Computed values

Crystal & Space group & Case & Theory & Substitutional energy [eV] \\
\hline
GeSi3C3Sn & P3m1 & Al substituting for Si (next to 3 C), 1 in 12 & PET-OMAD-S (machine-learned potential) & -0.79 \\